| Compound | Symmetry | Case | Functional | Remark | E_f [eV] |
|---|---|---|---|---|---|
| Lu5Si3O | Fmmm, no. 69 | neutral vacant O site (Va_O), vs. pure elements, 36 atoms/cell | r2SCAN+D4 | - | 6.55 |
| AlRh4La2Ge3 | P-4m2, no. 115 | neutral Al self-interstitial (Al_i), vs. pure elements, 30 atoms/cell | rev-vdW-DF2 | doubtful: it includes the strain energy of another functional's geometry | 2.15 |
| TcAg2I6 | R-3, no. 148 | neutral vacant Ag site (Va_Ag), vs. pure elements, 36 atoms/cell | r2SCAN+rVV10 | - | 0.52 |
| Co2AgCu | Cm | neutral Cu-on-Co antisite (next to 9 Co and 3 Cu), 36-atom cell, from the pure elements | SevenNet-0 (machine-learned potential) | - | 0.39 |
| Sn5Ge10Si | P3m1 | neutral Li interstitial, 48-atom cell, from the pure elements | SevenNet-0+D3(BJ) (machine-learned potential) | - | -1.01 |
| NiMo2Ti3 | P4/mmm, no. 123 | neutral vacant Mo site (Va_Mo), vs. pure elements, 24 atoms/cell | r2SCAN-L | doubtful: it includes the strain energy of another functional's geometry | 1.80 |
| ZrPt6Al | P4/mmm | neutral Zr-on-Pt antisite (next to 4 Al and 8 Pt), 32-atom cell, from the pure elements | optPBE-vdW | doubtful: it includes the strain energy of another functional's geometry | -1.04 |
| TaLa2KO6 | R3, no. 146 | neutral vacant O site (Va_O) (4-fold site), vs. pure elements, 30 atoms/cell | HSE06 | doubtful: it includes the strain energy of another functional's geometry | 6.29 |
| Zn3Se2Te | C222 | neutral H interstitial, 24-atom cell, from the pure elements | optB88-vdW | doubtful: it includes the strain energy of another functional's geometry | 1.64 |
| GaZnAg3Mg | P2_1/m, no. 11 | neutral Ga on the Zn site (Ga_Zn), vs. pure elements, 36 atoms/cell | MACE-MPA-0 (machine-learned potential) | - | 0.02 |
| Tl2Pd3Se2 | R-3m, no. 166 | neutral vacant Tl site (Va_Tl) (8-fold site), vs. pure elements, 28 atoms/cell | rev-vdW-DF2 | doubtful: it includes the strain energy of another functional's geometry | 1.57 |
| Al3Ga4Sb7 | R3, no. 146 | neutral Al on the Sb site (Al_Sb) (next to 1 Al and 3 Ga), vs. pure elements, 28 atoms/cell | r2SCAN+D4 | - | 2.21 |
| La6As2P3S | C2/m | neutral As-on-P antisite (site 2 of 2), 36-atom cell, from the pure elements | HSE06 | doubtful: it includes the strain energy of another functional's geometry | 0.00 |
| Sn3Au3CuIn2 | P3m1, no. 156 | neutral Au on the In site (Au_In) (4-fold site), vs. pure elements, 36 atoms/cell | PET-OMat-S (machine-learned potential) | - | 0.19 |
| K2H2MnOF5 | P2_1/m, no. 11 | neutral vacant O site (Va_O), vs. pure elements, 44 atoms/cell | HSE06 | not the ground state; doubtful: it includes the strain energy of another functional's geometry | 3.38 |
| Ga3Al5P6As2 | Pm | neutral Al vacancy (site 2 of 5), 32-atom cell, from the pure elements | r2SCAN | - | 5.45 |
| MgZr2Al | I4/mmm | neutral H interstitial, 32-atom cell, from the pure elements | HSE06 | doubtful: it includes the strain energy of another functional's geometry | -0.57 |
| Rh6Ca2B | Fm-3m, no. 225 | neutral vacant B site (Va_B), vs. pure elements, 36 atoms/cell | PET-OMAD-S (machine-learned potential) | - | 2.73 |
| CrCuBaTe3 | P2_1/m, no. 11 | neutral Te self-interstitial (Te_i), vs. pure elements, 24 atoms/cell | r2SCAN+rVV10 | doubtful: it includes the strain energy of another functional's geometry | 0.61 |
| Al5In2P4Sb3 | Cm, no. 8 | neutral P on the Sb site (P_Sb) (next to 3 Al and 1 In), vs. pure elements, 70 atoms/cell | r2SCAN+rVV10 | - | -0.82 |
| Pt4Pd3Al | I4/mmm | neutral Pd vacancy (next to 4 Al and 8 Pt), 32-atom cell, from the pure elements | PBEsol | - | 1.26 |
| Al5GaP2As4 | P3m1, no. 156 | neutral vacant Al site (Va_Al) (site 2 of 5), vs. pure elements, 48 atoms/cell | r2SCAN | doubtful | 4.30 |
| SnAg2Sc2S6 | C2/m, no. 12 | neutral Ag on the Sc site (Ag_Sc), vs. pure elements, 33 atoms/cell | r2SCAN | - | 6.07 |
| AlAuNiZr | P-6m2, no. 187 | neutral vacant Zr site (Va_Zr) (8-fold site), vs. pure elements, 32 atoms/cell | HSE06 | doubtful: it includes the strain energy of another functional's geometry | 3.43 |
| HgNa2Se2 | I4/mmm, no. 139 | neutral vacant Hg site (Va_Hg), vs. pure elements, 25 atoms/cell | PBEsol | - | 2.56 |
| Hf3TiSSe7 | P3m1 | neutral Li interstitial, 36-atom cell, from the pure elements | rev-vdW-DF2 | doubtful: it includes the strain energy of another functional's geometry | -1.48 |
| Ga2InAsSb2 | Pm, no. 6 | neutral vacant Ga site (Va_Ga) (site 1 of 4), vs. pure elements, 24 atoms/cell | PBEsol+D3(BJ) | doubtful: it includes the strain energy of another functional's geometry | 1.97 |
| TiCoNi4Al4 | P1 | neutral Ni vacancy (next to 6 Al and 2 Ti), 30-atom cell, from the pure elements | LDA | doubtful: it includes the strain energy of another functional's geometry | 1.56 |
| Y6Sb2AsTe3 | P-1 | neutral Te vacancy (site 2 of 2), 36-atom cell, from the pure elements | SevenNet-0 (machine-learned potential) | - | 3.70 |
| Al5GaP3As3 | Pm, no. 6 | neutral P on the As site (P_As) (site 2 of 3), vs. pure elements, 24 atoms/cell | r2SCAN | - | -0.25 |
| NiCoZr4 | I422, no. 97 | neutral vacant Zr site (Va_Zr), vs. pure elements, 24 atoms/cell | r2SCAN+rVV10 | - | 2.69 |
| WMn3O6 | R-3, no. 148 | neutral Mn self-interstitial (Mn_i), vs. pure elements, 40 atoms/cell | r2SCAN | not the ground state | 2.35 |